GGA-PBE predicts that the rutile-type ZrO2(001) surface (8.1 Å film) has an ionization potential of 4.9 eV.